{"compound": "monoclinic In₅N₂AsSb₂ (010)", "space_group": "Cm", "system": "slab thickness = 6.0 Å", "method": "r2SCAN+SOC", "ionization potential (IP) [eV]": 4.99}
{"compound": "tetragonal Cs₂KMoBrCl₅", "space_group": "I4mm", "method": "DD-r2SCANH", "computed E_g [eV]": 5.73}
{"compound": "cubic PdGeTe", "space_group": "P2₁3", "system": "neutral V_Pd, 24-atom supercell", "method": "PBEsol", "average DOS within approximately ±0.4 eV of the Fermi level [states/eV per atom]": 0.355}
{"compound": "orthorhombic BeSiN2", "space_group": "Pna21", "system": "Bi substituting for Si, 1 in 16", "method": "PBEsol", "remark": "doubtful: the cell isn't fully relaxed", "net spin magnetization integrated over the cell [Bohr magnetons]": 1, "maximum spin magnetic moment on a single atom [Bohr magnetons]": 0.172}
{"compound": "monoclinic Sr₂HfPtO₆", "space_group": "C2/m", "system": "In_Hf, substituted fraction x = 1/4", "method": "r2SCAN", "a-axis lattice constant [angstrom]": 9.822, "b lattice parameter [angstrom]": 5.659, "c-axis length [angstrom]": 5.736, "avg. dopant–NN distance (6 neighbors) [angstrom]": 2.115, "ΔV/V (per-atom volumes) [%]": 0.325}
{"compound": "monoclinic SnS", "space_group": "P2₁/m", "system": "neutral Oᵢ, 32-atom supercell", "method": "r2SCAN+rVV10", "maximum host-atom displacement Δr_max [angstrom]": 0.650}
{"compound": "WPt3", "space_group": "P63/mmc", "method": "MACE-MPA-0 (machine-learned potential)", "V/N [Å3/atom]": 15.4}
{"compound": "Zr3Co4Ge2Si2", "space_group": "Immm", "system": "neutral Co-on-Ge antisite, 33-atom cell, from the pure elements", "method": "PBEsol", "E_f [eV]": 1.86}
{"compound": "monoclinic TaSn₄S₅Se₅", "space_group": "Cm", "system": "two-dimensional structure, 2 layers thick", "method": "r2SCAN+rVV10", "remark": "doubtful", "work function [eV]": 5.51}
{"compound": "cubic WSTe", "space_group": "F4̄3m", "method": "MACE-MPA-0 (machine-learned potential)", "ΔE_f [eV per atom]": -0.46}
{"compound": "Al7BSb8", "space_group": "Imm2", "method": "PBEsol", "remark": "doubtful: the gap is so narrow that the bands may be inverted", "effective mass of electrons [m0]": 0.21}
{"compound": "tetragonal Ta₃Mo₅ (100)", "space_group": "I4mm", "system": "slab thickness = 11.2 Å", "method": "r2SCAN", "surface energy γ [J m⁻²]": 2.98}
{"compound": "tetragonal CaNi₄Sn₆ (001)", "space_group": "I4̄2m", "system": "slab thickness = 4.7 Å", "method": "HSE06", "work function [eV]": 4.29}
{"compound": "VCuAl", "system": "(001)-oriented film, ca. 8 Å thick", "method": "r2SCAN", "work function [eV]": 4.48}
{"compound": "tetragonal Fr₂TaOCl₅ (100)", "space_group": "I4mm", "system": "slab thickness = 3.5 Å", "method": "SOGGA", "remark": "doubtful: it includes the strain energy of another functional's geometry", "surface energy γ [J m⁻²]": 0.11}
{"compound": "monoclinic Ti₂Mo₆Al (100)", "space_group": "C2/m", "system": "slab thickness = 12.1 Å", "method": "v2-sregTM", "computed E_g [eV]": 0.00}
{"compound": "rhombohedral SrMo₆Se₈", "space_group": "R3̄", "system": "W_Mo, substituted fraction x = 1/12", "method": "HSE06", "remark": "doubtful: it includes the strain energy of another functional's geometry", "substitutional energy [eV]": 0.41}
{"compound": "monoclinic W₂S₂SeTe", "space_group": "Cm", "method": "r2SCAN", "remark": "doubtful: it includes the strain energy of another functional's geometry", "ΔE_f [eV per atom]": -0.59}
{"compound": "spinel Lu₂FeS₄", "method": "TM", "average DOS within approximately ±0.4 eV of the Fermi level [states/eV per atom]": 0.391, "spin polarization near E_F [%]": -98.33, "maximum spin magnetic moment on a single atom [Bohr magnetons]": 3.312}
{"compound": "monoclinic Ca₂La₂Ru", "space_group": "P2/m", "system": "Fe_Ru, substituted fraction x = 1/6", "method": "HSE06", "remark": "doubtful: it includes the strain energy of another functional's geometry", "substitutional energy [eV]": 2.46}
{"compound": "YTi2Fe9", "space_group": "R-3m", "system": "neutral Fe vacancy (10-fold site), 36-atom cell, from the pure elements", "method": "PBEsol", "remark": "doubtful: it relaxed to a cell whose proportions differ from the given one's by over 8%", "E_f [eV]": 2.41}
{"compound": "rhombohedral LaHf₂Zn₉", "space_group": "R3̄m", "method": "HSE06", "average DOS within approximately ±0.4 eV of the Fermi level [states/eV per atom]": 0.544}
{"compound": "tetragonal TaNbSi₂P₂", "space_group": "P4mm", "system": "As_P (next to 4 Nb, 4 P and 1 Ta), substituted fraction x = 1/16", "method": "HSE06", "substitutional energy [eV]": 0.32}
{"compound": "PtPdSe4", "space_group": "C2/m", "system": "sheet, 1 layer", "method": "HSE06+D3(BJ)", "remark": "doubtful: this k-mesh is coarse for a metal", "electron affinity χ [eV]": 4.77}
{"compound": "Ta4CoAl", "space_group": "P4/mcc", "system": "neutral Co-on-Al antisite, 24-atom cell", "method": "r2SCAN", "avg. 1NN radial relaxation around the defect (+ outward, − inward) [angstrom]": -0.074, "maximum host-atom displacement Δr_max [angstrom]": 0.086}
{"compound": "Sc3IrGa2Al3", "system": "(10-10) film, about 12 Å thick (on the ordered crystal's own axes), with Sn for the outermost Ga", "method": "HSE06", "computed E_g [eV]": 0.00}
{"compound": "RbK2TeH", "space_group": "P4/mmm", "system": "I substituting for Te, 1 in 8", "method": "r2SCAN+rVV10", "remark": "doubtful", "net spin magnetization integrated over the cell [Bohr magnetons]": 0.250, "maximum spin magnetic moment on a single atom [Bohr magnetons]": 0.013}
{"compound": "Fe3InSnPb", "space_group": "Amm2", "method": "PET-OMat-S (machine-learned potential)", "modulus of rigidity (Hill average) [GPa]": 45.75, "E_Hill [GPa]": 114.0, "mixing enthalpy with respect to P6/mmm Fe₃InSn₂ and P6/mmm Fe₃InPb₂ [meV atom⁻¹]": 4.628, "Hill-averaged Poisson ratio": 0.245, "aggregate compressional wave velocity V_P [km/s]": 3.897, "isotropic aggregate V_S [km/s]": 2.264}
{"compound": "rhombohedral Sc₂FeCo₃", "space_group": "R3̄m", "system": "Ni_Fe, substituted fraction x = 1/4", "method": "BEEF-vdW", "average DOS within approximately ±0.4 eV of the Fermi level [states/eV per atom]": 1.059, "spin polarization near E_F [%]": -43.47, "net spin magnetization integrated over the cell [Bohr magnetons]": 16.33, "maximum spin magnetic moment on a single atom [Bohr magnetons]": 2.210}
{"compound": "monoclinic Nb₂TiSnS₄Se₄", "space_group": "C2/m", "method": "r2SCAN", "remark": "doubtful: it includes the strain energy of another functional's geometry", "mixing enthalpy with respect to P3̄m1 NbSnS₂Se₂ and P3̄m1 NbTiS₂Se₂ [meV atom⁻¹]": 23.31}
{"compound": "NbRuRhAl", "system": "(110)-oriented film, ca. 8 Å thick", "method": "HSEsol", "work function [eV]": 4.54}
{"compound": "Sc7SnGeTe2", "space_group": "Cm", "method": "r2SCAN", "ΔE_f [eV per atom]": -0.87}